First-principles data

Q: What does revPBE give for niobium dioxide (Fddd)?
A: The density of states within about 0.4 eV of the Fermi level is 0.280 states/eV per atom.